DFT results

formula & case & functional & remark & result \\
\hline
amorphous Ga-Zn oxide (Ga:Zn = 1:2) & Zn atom (bonded to 4 O; 2.37 Å from the defect) at interstitial H (charge +1; as a hydroxyl; nearest metals Zn at 2.4 Å, Ga at 2.4 Å, Zn at 2.5 Å, Zn at 2.7 Å and Ga at 2.9 Å) & DFT (r2SCAN) & such values missed their lab check; a learned potential made the glass & ⁶⁷Zn C_Q 6.7 MHz; quadrupolar asymmetry 0.72 \\
a-In-Zn-O (cation ratio In:Zn = 1:1) & Zn atom (bonded to 4 O at 1.93 to 2.08 Å), defect-free, quenched sample 6 & r2SCAN with semicore states & such values missed their lab check; a learned potential made the glass & ⁶⁷Zn C_Q -20.9 MHz \\